Computed values

At the binary-encounter-Bethe (BEB) theory on G0W0 levels//ωB97X-D3(BJ) level, gaseous Cr(acac) (name: (acetylacetonato)chromium) (remark: not checked against measurements) shows a Maxwellian electron-impact ionization rate coefficient at Te = 2 eV of 1.3e-15 m³/s, a Maxwellian electron-impact ionization rate coefficient at Te = 3 eV of 6.9e-15 m³/s, a Maxwellian electron-impact ionization rate coefficient at Te = 5 eV of 3.4e-14 m³/s and a Maxwellian electron-impact ionization rate coefficient at Te = 10 eV of 1.6e-13 m³/s.
According to binary-encounter-Bethe (BEB) theory on G0W0 levels//ωB97X-D3(BJ), gaseous CoH(CO)3 (name: tricarbonylhydridocobalt) (remark: not checked against measurements) has a Maxwellian electron-impact ionization rate coefficient at Te = 2 eV of 4.4e-16 m³/s, a Maxwellian electron-impact ionization rate coefficient at Te = 3 eV of 2.7e-15 m³/s, a Maxwellian electron-impact ionization rate coefficient at Te = 5 eV of 1.6e-14 m³/s and a Maxwellian electron-impact ionization rate coefficient at Te = 10 eV of 8e-14 m³/s.
At the binary-encounter-Bethe (BEB) theory on G0W0 levels//ωB97X-D3(BJ) level, gaseous Pd(allyl) (name: (allyl)palladium) (remark: not checked against measurements) shows a Maxwellian electron-impact ionization rate coefficient at Te = 2 eV of 1.4e-15 m³/s, a Maxwellian electron-impact ionization rate coefficient at Te = 3 eV of 7.3e-15 m³/s, a Maxwellian electron-impact ionization rate coefficient at Te = 5 eV of 3.4e-14 m³/s and a Maxwellian electron-impact ionization rate coefficient at Te = 10 eV of 1.4e-13 m³/s.
According to binary-encounter-Bethe (BEB) theory on G0W0 levels//ωB97X-D3(BJ), gaseous PH2(OtBu) (name: (tert-butoxy)phosphine) (remark: not checked against measurements) has a Maxwellian electron-impact ionization rate coefficient at Te = 2 eV of 3.6e-16 m³/s, a Maxwellian electron-impact ionization rate coefficient at Te = 3 eV of 3.1e-15 m³/s, a Maxwellian electron-impact ionization rate coefficient at Te = 5 eV of 2.1e-14 m³/s and a Maxwellian electron-impact ionization rate coefficient at Te = 10 eV of 1.2e-13 m³/s.
According to binary-encounter-Bethe (BEB) theory on G0W0 levels//ωB97X-D3(BJ), gaseous Y(NEtMe)2(OH) (name: bis(ethylmethylamido)(hydroxo)yttrium) (remark: not checked against measurements) has a Maxwellian electron-impact ionization rate coefficient at Te = 2 eV of 1.4e-15 m³/s, a Maxwellian electron-impact ionization rate coefficient at Te = 3 eV of 8.9e-15 m³/s, a Maxwellian electron-impact ionization rate coefficient at Te = 5 eV of 4.9e-14 m³/s and a Maxwellian electron-impact ionization rate coefficient at Te = 10 eV of 2.3e-13 m³/s.
According to binary-encounter-Bethe (BEB) theory on G0W0 levels//ωB97X-D3(BJ), gaseous ScEtCl2 (name: dichloro(ethyl)scandium) (remark: not checked against measurements) has a Maxwellian electron-impact ionization rate coefficient at Te = 2 eV of 4.1e-16 m³/s, a Maxwellian electron-impact ionization rate coefficient at Te = 3 eV of 3.6e-15 m³/s, a Maxwellian electron-impact ionization rate coefficient at Te = 5 eV of 2.4e-14 m³/s and a Maxwellian electron-impact ionization rate coefficient at Te = 10 eV of 1.2e-13 m³/s.
At the binary-encounter-Bethe (BEB) theory on G0W0 levels//ωB97X-D3(BJ) level, gaseous InH2(SiMe3) (name: dihydrido(trimethylsilyl)indium) (remark: not checked against measurements) shows a Maxwellian electron-impact ionization rate coefficient at Te = 2 eV of 6.7e-16 m³/s, a Maxwellian electron-impact ionization rate coefficient at Te = 3 eV of 4.9e-15 m³/s, a Maxwellian electron-impact ionization rate coefficient at Te = 5 eV of 2.9e-14 m³/s and a Maxwellian electron-impact ionization rate coefficient at Te = 10 eV of 1.4e-13 m³/s.
At the binary-encounter-Bethe (BEB) theory on G0W0 levels//ωB97X-D3(BJ) level, gaseous AsH2(NMe2) (name: (dimethylamino)arsine) (remark: not checked against measurements) shows a Maxwellian electron-impact ionization rate coefficient at Te = 2 eV of 4.6e-16 m³/s, a Maxwellian electron-impact ionization rate coefficient at Te = 3 eV of 3.3e-15 m³/s, a Maxwellian electron-impact ionization rate coefficient at Te = 5 eV of 2e-14 m³/s and a Maxwellian electron-impact ionization rate coefficient at Te = 10 eV of 9.9e-14 m³/s.
According to binary-encounter-Bethe (BEB) theory on G0W0 levels//ωB97X-D3(BJ), gaseous IrCl2Br (name: bromodichloroiridium) (remark: not checked against measurements) has a Maxwellian electron-impact ionization rate coefficient at Te = 2 eV of 5e-16 m³/s, a Maxwellian electron-impact ionization rate coefficient at Te = 3 eV of 4.1e-15 m³/s, a Maxwellian electron-impact ionization rate coefficient at Te = 5 eV of 2.6e-14 m³/s and a Maxwellian electron-impact ionization rate coefficient at Te = 10 eV of 1.3e-13 m³/s.
At the binary-encounter-Bethe (BEB) theory on Hartree-Fock orbitals with an ωB97M-V threshold level, gaseous CF3CH2CH3 (name: 1,1,1-trifluoropropane) (remark: not checked against measurements) shows a Maxwellian electron-impact ionization rate coefficient at Te = 2 eV of 3.4e-17 m³/s, a Maxwellian electron-impact ionization rate coefficient at Te = 3 eV of 4.9e-16 m³/s and a Maxwellian electron-impact ionization rate coefficient at Te = 5 eV of 5.2e-15 m³/s.
At the binary-encounter-Bethe (BEB) theory on G0W0 levels//ωB97X-D3(BJ) level, gaseous SiMe3Et (name: ethyltrimethylsilane) (remark: not checked against measurements) shows a Maxwellian electron-impact ionization rate coefficient at Te = 2 eV of 3.6e-16 m³/s, a Maxwellian electron-impact ionization rate coefficient at Te = 3 eV of 3.4e-15 m³/s, a Maxwellian electron-impact ionization rate coefficient at Te = 5 eV of 2.5e-14 m³/s and a Maxwellian electron-impact ionization rate coefficient at Te = 10 eV of 1.3e-13 m³/s.
At the binary-encounter-Bethe (BEB) theory on G0W0 levels//ωB97X-D3(BJ) level, gaseous W(SiMe3)F5 (name: pentafluoro(trimethylsilyl)tungsten) (remark: not checked against measurements) shows a Maxwellian electron-impact ionization rate coefficient at Te = 2 eV of 2.5e-16 m³/s, a Maxwellian electron-impact ionization rate coefficient at Te = 3 eV of 2.5e-15 m³/s, a Maxwellian electron-impact ionization rate coefficient at Te = 5 eV of 2e-14 m³/s and a Maxwellian electron-impact ionization rate coefficient at Te = 10 eV of 1.3e-13 m³/s.
According to binary-encounter-Bethe (BEB) theory on G0W0 levels//ωB97X-D3(BJ), gaseous B(SiH3)2 (name: bis(silyl)boron) (remark: not checked against measurements) has a Maxwellian electron-impact ionization rate coefficient at Te = 2 eV of 5.2e-16 m³/s, a Maxwellian electron-impact ionization rate coefficient at Te = 3 eV of 3.6e-15 m³/s, a Maxwellian electron-impact ionization rate coefficient at Te = 5 eV of 2.1e-14 m³/s and a Maxwellian electron-impact ionization rate coefficient at Te = 10 eV of 9.8e-14 m³/s.
At the binary-encounter-Bethe (BEB) theory on G0W0 levels//ωB97X-D3(BJ) level, gaseous SiCl3(OSiH3) (name: trichloro(siloxy)silane) (remark: not checked against measurements) shows a Maxwellian electron-impact ionization rate coefficient at Te = 2 eV of 2.2e-16 m³/s, a Maxwellian electron-impact ionization rate coefficient at Te = 3 eV of 2.5e-15 m³/s, a Maxwellian electron-impact ionization rate coefficient at Te = 5 eV of 2e-14 m³/s and a Maxwellian electron-impact ionization rate coefficient at Te = 10 eV of 1.2e-13 m³/s.
At the binary-encounter-Bethe (BEB) theory on G0W0 levels//ωB97X-D3(BJ) level, gaseous AuI (name: gold monoiodide) (remark: not checked against measurements) shows a Maxwellian electron-impact ionization rate coefficient at Te = 2 eV of 7e-16 m³/s, a Maxwellian electron-impact ionization rate coefficient at Te = 3 eV of 4.7e-15 m³/s, a Maxwellian electron-impact ionization rate coefficient at Te = 5 eV of 2.5e-14 m³/s and a Maxwellian electron-impact ionization rate coefficient at Te = 10 eV of 1.1e-13 m³/s.
At the binary-encounter-Bethe (BEB) theory on G0W0 levels//ωB97X-D3(BJ) level, gaseous α-terpinene (name: 1-isopropyl-4-methyl-1,3-cyclohexadiene) (remark: not checked against measurements) shows a Maxwellian electron-impact ionization rate coefficient at Te = 2 eV of 8.7e-16 m³/s, a Maxwellian electron-impact ionization rate coefficient at Te = 3 eV of 6.1e-15 m³/s, a Maxwellian electron-impact ionization rate coefficient at Te = 5 eV of 3.8e-14 m³/s and a Maxwellian electron-impact ionization rate coefficient at Te = 10 eV of 1.9e-13 m³/s.
According to binary-encounter-Bethe (BEB) theory on Hartree-Fock orbitals with an ωB97M-V threshold, gaseous BMe2(tBu) (name: (tert-butyl)dimethylborane) (remark: not checked against measurements) has a Maxwellian electron-impact ionization rate coefficient at Te = 2 eV of 2.8e-16 m³/s, a Maxwellian electron-impact ionization rate coefficient at Te = 3 eV of 2.7e-15 m³/s, a Maxwellian electron-impact ionization rate coefficient at Te = 5 eV of 2e-14 m³/s and a Maxwellian electron-impact ionization rate coefficient at Te = 10 eV of 1.2e-13 m³/s.
At the binary-encounter-Bethe (BEB) theory on G0W0 levels//ωB97X-D3(BJ) level, gaseous VCl2 (name: vanadium dichloride) (remark: not checked against measurements) shows a Maxwellian electron-impact ionization rate coefficient at Te = 2 eV of 2.4e-16 m³/s, a Maxwellian electron-impact ionization rate coefficient at Te = 3 eV of 2.2e-15 m³/s, a Maxwellian electron-impact ionization rate coefficient at Te = 5 eV of 1.5e-14 m³/s and a Maxwellian electron-impact ionization rate coefficient at Te = 10 eV of 7.8e-14 m³/s.
At the binary-encounter-Bethe (BEB) theory on G0W0 levels//ωB97X-D3(BJ) level, gaseous ScCl2(NEt2) (name: dichloro(diethylamido)scandium) (remark: not checked against measurements) shows a Maxwellian electron-impact ionization rate coefficient at Te = 2 eV of 6.4e-16 m³/s, a Maxwellian electron-impact ionization rate coefficient at Te = 3 eV of 5.2e-15 m³/s, a Maxwellian electron-impact ionization rate coefficient at Te = 5 eV of 3.4e-14 m³/s and a Maxwellian electron-impact ionization rate coefficient at Te = 10 eV of 1.7e-13 m³/s.
According to binary-encounter-Bethe (BEB) theory on G0W0 levels//ωB97X-D3(BJ), gaseous HfF4 (name: hafnium tetrafluoride) (remark: not checked against measurements) has a Maxwellian electron-impact ionization rate coefficient at Te = 2 eV of 1.9e-17 m³/s, a Maxwellian electron-impact ionization rate coefficient at Te = 3 eV of 3.6e-16 m³/s, a Maxwellian electron-impact ionization rate coefficient at Te = 5 eV of 4.3e-15 m³/s and a Maxwellian electron-impact ionization rate coefficient at Te = 10 eV of 3.4e-14 m³/s.
At the binary-encounter-Bethe (BEB) theory on G0W0 levels//ωB97X-D3(BJ) level, gaseous PtOF2 (name: difluorooxoplatinum) (remark: not checked against measurements) shows a Maxwellian electron-impact ionization rate coefficient at Te = 2 eV of 7.4e-17 m³/s, a Maxwellian electron-impact ionization rate coefficient at Te = 3 eV of 8.7e-16 m³/s, a Maxwellian electron-impact ionization rate coefficient at Te = 5 eV of 7.5e-15 m³/s and a Maxwellian electron-impact ionization rate coefficient at Te = 10 eV of 4.9e-14 m³/s.
According to binary-encounter-Bethe (BEB) theory on G0W0 levels//ωB97X-D3(BJ), gaseous TiCl2(NMe2) (name: dichloro(dimethylamido)titanium) (remark: not checked against measurements) has a Maxwellian electron-impact ionization rate coefficient at Te = 2 eV of 4.8e-16 m³/s, a Maxwellian electron-impact ionization rate coefficient at Te = 3 eV of 3.9e-15 m³/s, a Maxwellian electron-impact ionization rate coefficient at Te = 5 eV of 2.6e-14 m³/s and a Maxwellian electron-impact ionization rate coefficient at Te = 10 eV of 1.3e-13 m³/s.
According to binary-encounter-Bethe (BEB) theory on G0W0 levels//ωB97X-D3(BJ), gaseous Cd(OH)2 (name: dihydroxocadmium) (remark: not checked against measurements) has a Maxwellian electron-impact ionization rate coefficient at Te = 2 eV of 1.5e-16 m³/s, a Maxwellian electron-impact ionization rate coefficient at Te = 3 eV of 1.4e-15 m³/s, a Maxwellian electron-impact ionization rate coefficient at Te = 5 eV of 9.7e-15 m³/s and a Maxwellian electron-impact ionization rate coefficient at Te = 10 eV of 5.3e-14 m³/s.
At the binary-encounter-Bethe (BEB) theory on G0W0 levels//ωB97X-D3(BJ) level, gaseous GeMeEt (name: ethyl(methyl)germanium) (remark: not checked against measurements) shows a Maxwellian electron-impact ionization rate coefficient at Te = 2 eV of 6.9e-16 m³/s, a Maxwellian electron-impact ionization rate coefficient at Te = 3 eV of 4.4e-15 m³/s, a Maxwellian electron-impact ionization rate coefficient at Te = 5 eV of 2.4e-14 m³/s and a Maxwellian electron-impact ionization rate coefficient at Te = 10 eV of 1.1e-13 m³/s.